Simulation summary

SiCH3* → CH3* + Si* on Mo(110) precovered with 12.5 C/nm², 1.12 nm² cell by r2SCAN+rVV10//rev-vdW-DF2 (remark: the same calculation in rev-vdW-DF2 missed its lab check on clean surfaces' barriers; the surface itself rearranges; the layer rearranges into a lower form than its reference; an adsorbed state may be short-lived; the layer has a lower arrangement that the search missed; the barrier may be too high, as the path starts above the reactants' lowest state; counts from the reactant's rearranged layer; the top may be too high, as its layer is in a higher form than the reactant's; may include a further rebuilding of the surface; the barrier may be too low, as DFT didn't follow the whole path) -> reverse reaction barrier with respect to separately adsorbed products 2.38 eV
dissociation step *CCHCHCHCCHCHC → *CHCHCHC + *CCHCHC on O/Rh(111) with 6.0 O atoms per nm² already on the surface, 1.01 nm² cell by optB88-vdW//rev-vdW-DF2 (remark: the same calculation in rev-vdW-DF2 missed its lab check on clean surfaces' barriers; the layer rearranges into a higher form than its reference, and a lower one may exist) -> reverse reaction barrier with respect to separately adsorbed products 0.74 eV, TS energy shift, covered minus clean surface, gas-referenced 1.42 eV
reaction H2* + Cl* → HCl* + H* on Ir(111) precovered with 5.8 I per nm², 1.03 nm² cell by RPBE//rev-vdW-DF2 -> reverse reaction barrier with respect to separately adsorbed products 0.84 eV
reaction SiH4* + Cl* → SiH3* + HCl* on Co/Si-terminated CoSi(100) precovered with 8.5 Cl per nm², 1.17 nm² cell by r2SCAN+rVV10//rev-vdW-DF2 (remark: the same calculation in rev-vdW-DF2 missed its lab check on clean surfaces' barriers; the surface itself rearranges; the barrier may be too high, as the path starts above the reactants' lowest state; the layer rearranges into a higher form than its reference, and a lower one may exist; the slab's lower magnetic state isn't used) -> reverse reaction barrier with respect to separately adsorbed products 2.26 eV
reaction H2* → 2 H* on Al-terminated θ-CuAl2(001) precovered with 15.7 Al per nm², 1.46 nm² cell by rev-vdW-DF2 (remark: this method missed its lab check on clean surfaces' barriers; the surface itself rearranges) -> reverse reaction barrier with respect to separately adsorbed products 0.83 eV, apparent activation energy relative to the gas-phase reactant 0.67 eV, TS energy shift, covered minus clean surface, gas-referenced 0.09 eV
reaction RuF* → Ru* + F* on Ru(0001) precovered with 9.8 NH per nm², 1.02 nm² cell by optB88-vdW//rev-vdW-DF2 (remark: the same calculation in rev-vdW-DF2 missed its lab check on clean surfaces' barriers; the layer rearranges into a higher form than its reference, and a lower one may exist; the barrier may be too high, as the path starts above the reactants' lowest state) -> reverse reaction barrier with respect to separately adsorbed products 0.75 eV
H loss from NH2* to form NH* and H* on the Si-terminated (112) facet of tetragonal-phase MoSi2 already carrying 16.9 Si adatoms per nm², 1.24 nm² cell by r2SCAN+rVV10//rev-vdW-DF2 (remark: the same calculation in rev-vdW-DF2 missed its lab check on clean surfaces' barriers; the surface itself rearranges; the layer rearranges into a lower form than its reference; the layer has a lower arrangement that the search missed) -> reverse reaction barrier with respect to separately adsorbed products 2.24 eV
reaction SiH2Cl2* → SiH2Cl* + Cl* on Si-terminated C54-TiSi2(111) precovered with 10.3 Cl per nm², 1.36 nm² cell by RPBE//rev-vdW-DF2 (remark: the surface itself rearranges; the layer rearranges into a lower form than its reference; an adsorbed state may be short-lived; the layer has a lower arrangement that the search missed; counts from the reactant's rearranged layer; may include a further rebuilding of the surface; only an estimate, as no saddle converged) -> reverse reaction barrier with respect to separately adsorbed products 2.78 eV